A surface Hf atom (bonded to 7 O; 1.6 Å below the adsorbate-free surface's top heavy atom) beside intact adsorbed acetone on hydroxylated (-111) face of monoclinic-phase HfO₂ bearing 2.3 terminal and 2.3 bridging OH groups per square nanometer (coverage 0.76 × 10¹⁴ cm⁻²) was studied in r2SCAN ΔSCF on r2SCAN+rVV10 geometries (remark: its lab check passed, but had no case like this; a bond of the surface opens; less sure for a transition metal in a compound), where its Hf 4f7/2 core-level shift with respect to the substrate line equals 0.28 eV, its initial-state term of ΔE_B(Hf 4f7/2) relative to the substrate line equals 0.15 eV and its Hf 4f7/2 final-state shift vs. the substrate line equals 0.13 eV.

Scandium on the magnesium site in ordered Mg₀.₅Zn₀.₅O (Pmc2₁, orthorhombic) (ordered alloy) was studied in DD-RSH-CAM, where its shortest Sc–O bond length, q = +1 equals 1.98 Å and its scandium displacement from the lattice site in the +1 charge state equals 0.04 Å.

Within ωB97X-D3(BJ), the homogeneous gas-phase silylation step CuI + Si₂H₆ → Cu(SiH₃) + SiH₃I is found to have an activation entropy ΔS‡ at 298 K and 1 bar for the singlet pathway from isolated reactants of -142.2 J/(mol K) and a ZPE(TS) − ΣZPE(isolated reactants) for the singlet path of 4.2 kJ mol⁻¹.

Within PBEsol on HSE06 geometries, molybdenum in an interstitial position in diamond cubic elemental silicon (charge +1, spin 1/2, about C3v symmetry, nucleus: Si with 4 Si at 2.34 to 2.46 Å and 1 Mo at 2.44 Å, 2.44 Å from the atom with the most spin, mean of 3 alike) (remark: sensitive to the k-mesh) is found to have a site spin magnetisation (Voronoi-cell integration) of 0.017 electrons.

Within CCSD(T)//ωB97X-D3(BJ), the gas-phase EI fragmentation pathway AlCl₂(PH₃) + e⁻ → [AlCl₂]⁺ + PH₃ + 2e⁻ (remark: not checked against measurements) is found to have a 0 K thermochemical threshold energy of 8.34 eV.

Butylamine adsorbed on amorphous SiO₂ with 4.1 OH per 100 Å² of surface (at a gas pressure of 10 Pa, in a 1.45 nm² simulation cell) was studied in transition-state theory on HSE06-D3(BJ)//r2SCAN+rVV10 (remark: not checked against measurements; one patch of a glass that a learned potential made; the slab has a lower form), where its lg θ_eq for molecular adsorption at 250 °C, with no reactions considered equals -1.4.

Titanium in an interstitial position in B-ditantalum pentoxide was studied in HSE, where its shortest Ti–O bond length, q = +4 equals 1.85 Å, its shortest Ti–O bond length, q = +3 equals 1.90 Å, its shortest Ti–O bond length, q = +2 equals 1.99 Å, its shortest Ti–O bond length, q = +1 equals 2.00 Å and its shortest Ti–O bond length, q = 0 equals 2.01 Å.

the reaction of adsorbed Ti(NH₃)Br₃ to give adsorbed Ti(HBr)(NH₂)Br₂ on a slab of TiN(100) terminated by N/Ti was studied in rev-vdW-DF2 (remark: further bonds break past the saddle), where its N-H separation at the saddle point for the dissociating bond equals 1.58 Å, its d(Br–H) at the transition state for the incipient bond equals 1.57 Å, its imaginary frequency of the transition state (magnitude, rigid slab) equals 160 1/cm, its Bader charge on the adsorbate in the transition state (net) equals -0.30 e and its ZPE difference between transition state and initial state equals -0.18 eV.

tetragonal (P42/nmc) Hf0.5Zr0.5O2 with Sc on 12.5% of the cation sites and Nb on 12.5% of the cation sites (stress-free, one quasi-random Hf12Zr12Sc4Nb4O64 cell) was studied in DFT-LDA (remark: not checked against measurements), where its minimum pseudocubic lattice parameter equals 4.998 Å, its intermediate-length cell edge in the pseudocubic setting equals 5.013 Å and its longest pseudocubic lattice constant equals 5.093 Å.

Within rev-vdW-DF2//r2SCAN+rVV10, the reaction Ga* + 3 F* + 2 CH3OH(g) → Ga vacancy + GaF(OCH3)2(g) + 2 HF(g) at a top Ga atom (originally bonded to 5 F) on GaF3(01-12) at its fivefold site (2.01 nm² cell) (remark: r2SCAN+rVV10 missed its lab check on which materials etch) is found to have a ΔE_overall per atom removed of 4.15 eV.

Within ωB97M-V//ωB97X-D3(BJ), the gas-phase DEA reaction RhF₂(NH₂) + e⁻ → RhF(NH₂)⁻ + F (remark: not checked against measurements; a ground state's spin is unsure) is found to have a 0 K thermochemical threshold energy of 1.45 eV.

Within scalar-relativistic MP2, an isolated pair of neutral Sb atoms (lowest electronic state found, classical scattering by the repulsive part of the potential, by centre-of-mass energy) (remark: not checked against measurements) is found to have a transport cross section at 100 eV of 5.64 Å² and a transport cross section at 300 eV of 3.68 Å².

orthorhombic antipolar ZrO₂ (space group No. 61, Pbca) containing silicon on 6.25% of its cation sites (in-plane cell vectors of the polar phase's (001) plane scaled by -1% biaxial strain, own orientation of lowest energy, one special quasi-random Zr₃₀Si₂O₆₄ cell) was studied in HSE06 on r2SCAN+rVV10 geometries (remark: not checked against measurements), where its theoretical E_g (counting any defect levels) equals 5.1 eV.

Within r²SCAN, an O atom (bonded to 3 Ga at 1.84 to 2.15 Å) in Ga-Zn-O in the amorphous phase (Ga:Zn at. ratio 5:1) (melt-quench model no. 1, without defects) (remark: such values missed their lab check; a learned potential made the glass) is found to have a ¹⁷O NMR quadrupolar coupling parameter C_Q of 5.89 MHz and a quadrupole asymmetry parameter η of 0.76.

Within r2SCAN-D4//ωB97X-D3(BJ), the gas-phase ion-pair formation e⁻ + SnMe2(SiH3) → SnMe2⁺ + SiH3⁻ + e⁻ (remark: not checked against measurements) is found to have a 0 K thermochemical threshold energy of 7.94 eV.

An O atom (bonded to 4 In; 4.00 Å from the defect) at an O vacancy (charge 0; the missing O was bonded to 1 In and 2 Ga; nearest metals Ga at 1.5 Å, In at 1.9 Å, Ga at 2.4 Å, Ga at 2.7 Å and Ga at 3.5 Å) in In-Ga-O in the amorphous phase (In:Ga at. ratio 3:1) was studied in r²SCAN (remark: such values missed their lab check; a learned potential made the glass; the sign means little, as η is near 1), where its ¹⁷O NMR quadrupolar coupling parameter C_Q equals -1.52 MHz and its quadrupole asymmetry parameter η equals 0.93.

Within rev-vdW-DF2, atomic F on the Pd(100) surface (1.6 F atoms/nm², most stable site) is found to have a maximum relaxation distance of any host atom of 0.10 Å and an elastic strain energy stored in the host lattice of 0.05 eV.

the reaction H2O* + O* → 2 OH* on Al-terminated θ-CuAl2(001) was studied in RPBE//rev-vdW-DF2, where its activation energy E_a (reference: reactants adsorbed separately) equals 0.05 eV.

Within r2SCAN+rVV10//rev-vdW-DF2, SiBrI₃* → SiBrI₂* + I* on the Si-terminated NbSi₂(10-12) surface (remark: not checked against measurements) is found to have a reaction energy E_rxn, non-interacting separate adsorbates of -1.72 eV.

TiCl4 adsorbed on bare amorphous Al2O3 (coverage 0.90 per nm², intact) was studied in r2SCAN+rVV10 (remark: one small patch, and a learned potential made the glass; at best metastable, as a reacted form is lower in r2SCAN+rVV10), where its shortest Cl(adsorbate)-Al(surface) bond length equals 2.22 Å, its shortest Ti(adsorbate)-O(surface) bond length equals 1.98 Å and its largest-magnitude change in Ti-Cl bond length on adsorption (signed) equals 0.345 Å.

A Ga atom (bonded to 4 O at 1.85 to 1.94 Å) in amorphous In-Ga-Zn-O (In:Ga:Zn = 1:1:2) (melt-quench model no. 1, without defects) was studied in HSE06 on r2SCAN geometries (remark: such values missed their lab check; a learned potential made the glass), where its NQCC C_Q for Ga-71 equals 15.8 MHz.

Within HSE06 on r2SCAN geometries, an O atom (bonded to 1 In, 1 Ga and 2 Zn; 3.96 Å from the defect) at interstitial H (charge -1; as H on metal; nearest metals Zn at 1.7 Å, In at 1.9 Å, Zn at 2.8 Å, Zn at 2.9 Å and Zn at 3.2 Å) in amorphous In-Ga-Zn-O (In:Ga:Zn = 1:3:6) (remark: such values missed their lab check; a learned potential made the glass; usually not the lowest form at this charge) is found to have a ¹⁷O NMR quadrupolar coupling parameter C_Q of -1.78 MHz.

Within harmonic transition-state theory on optB88-vdW//rev-vdW-DF2, the reaction Al(C2H5)2(acac)* → Al(C2H5)2* + acac* on Al/Ir-terminated IrAl(110) (acac: acetylacetonate) (remark: the same calculation in rev-vdW-DF2 missed its lab check on barriers; a bond is so stretched that an adsorbate may be little more than its pieces; the barrier may be far too high, as the path may not begin at the reactant's lowest pose) is found to have a log10 of the forward rate constant in s⁻¹ at 200 °C of 6.6, a log10 of the forward rate constant in s⁻¹ at 300 °C of 8.1 and a log10 of the forward rate constant in s⁻¹ at 400 °C of 9.1.

Within harmonic transition-state theory on rev-vdW-DF2, the bond scission of adsorbed CH₂CH₂OH that gives CH₂CHOH* and H* on rhodium (111) (remark: this method missed its lab check on barriers) is found to have a log10 of the forward rate constant in s⁻¹ at 200 °C of 8.6, a log10 of the forward rate constant in s⁻¹ at 300 °C of 9.4, a log10 of the forward rate constant in s⁻¹ at 400 °C of 9.9 and a log10 k_b (s⁻¹ per site, unit coverages) at 300 °C of 5.8.

Within ωB97M-V/SMD//B3LYP-D4 with no outer waters, aqueous-phase [Al(C₂H₃O₃)(H₂O)₄]2+ (octahedral, singlet, ligand bound by 1 alcohol OH and 1 carboxyl O, protonated at coordinated alcohol O; ligand, in any protonation state: glycolate) is found to have a HOMO energy level (E_HOMO) of -10.762 eV, an ε_LUMO (orbital may be diffuse) of 0.295 eV, a continuum-model energy of solvation of -1078.5 kJ mol⁻¹ and a dipole moment in the center-of-mass frame of 22.99 D.

Within scalar-relativistic PBE0, an isolated neutral Al–Ar atom pair (classical trajectories on the repulsive branch of the lowest potential curve found, at the stated c.m. energy) (remark: not checked against measurements) is found to have a transport cross section at 100 eV of 3.28 Å², a transport cross section at 300 eV of 1.67 Å², a transport cross section at 1000 eV of 0.736 Å² and a transport cross section at 3000 eV of 0.305 Å².

An In atom (bonded to 5 O; 2.81 Å from the defect) at an O vacancy holding one H (charge -1; as H on metal; the missing O was bonded to 3 In; nearest metals In at 1.9 Å, In at 2.0 Å, In at 2.4 Å, In at 2.7 Å and Zn at 4.0 Å) in amorphous In-Zn oxide (In:Zn = 5:1) was studied in LAK on r2SCAN geometries (remark: such values missed their lab check, which had only other elements; a learned potential made the glass; the structure isn't a minimum in HSE06; it may ionize in a larger cell; metals trap two of the electrons, and in HSE06 such forms are almost never as stable as charge +1), where its ¹¹⁵In NQCC (C_Q) equals 236 MHz.

Within TASK on r2SCAN+rVV10 geometries, 2H-MoSe₂ (space group P63/mmc) with V replacing 3.12% of the Mo atoms (5.0×10²⁰ cm⁻³) (layered crystal in bulk form, neutral dopant superlattice, r2SCAN+rVV10 cell parameters of the undoped host, SOC excluded) (remark: not checked against measurements) is found to have a ΔE_V on doping (host-core aligned) of 0.073 eV, an unfolded spectral weight of the valence band maximum of 95 %, a VBM weight on V of 6.1 %, a ΔE_CBM (doped minus undoped, host cores aligned) of 0.027 eV, a remaining spectral weight at the bottom of the conduction band of 99 % and an atom-projected weight of V at the conduction band edge E_C of 1.7 %.

Within r²SCAN, an In atom (bonded to 6 O at 2.13 to 2.29 Å) (the higher in coupling of 2 such) in In₂O₃ in the amorphous phase (melt-quench model no. 4, without defects) (remark: such values missed their lab check, which had only other elements; a learned potential made the glass) is found to have a ¹¹⁵In NQCC (C_Q) of 184 MHz and a quadrupole asymmetry parameter η of 0.13.

the gas-phase dissociation MnCp(NH2)⁺ → Mn(NH2)⁺ + Cp was studied in ωB97M-V//ωB97X-D3(BJ) (remark: not checked against measurements), where its ΔE of dissociation at 0 K equals 3.14 eV.

Within HSE06 (partly with r2SCAN force constants) + T-matrix and Boltzmann transport, antimony on the gallium site in IGZO (R3m, rhombohedral) (ordered cell, neutral defect density 1e20 cm⁻³) (remark: the same calculation in r2SCAN missed its lab check; the real, disordered material conducts heat much less well) is found to have a lattice thermal conductivity perpendicular to the c axis at room temperature of 17.8 W/mK and a c-axis lattice thermal conductivity κ_L at room temperature of 13.7 W/mK.

Bis(ethylcyclopentadienyl)ruthenium adsorbed on a full inhibitor layer of methanesulfonic acid (bound by MeSO3H + NH2* → CH3SO3* + NH3; 3.4 per nm²), less one molecule per cell, on amorphous Si3N4 with 4.3 NH2 and 4.3 NH per nm² (1.16 nm² cell) was studied in transition-state theory on ωB97M-V//r2SCAN+rVV10 (remark: not checked against measurements; one patch of a glass that a learned potential made; the slab has a lower form; with estimated vibrations), where its Arrhenius desorption activation energy of the intact molecule at 250 °C equals 0.91 eV, its log10(k_des/s⁻¹) for molecular desorption at 150 °C equals 7.3, its log10(k_des/s⁻¹) for molecular desorption at 250 °C equals 9.4 and its log10(k_des/s⁻¹) for molecular desorption at 350 °C equals 10.8.